* BeAg2GeS4 in #82: r2SCAN+D3(BJ)-ATM calculated minimum direct band gap 1.963 eV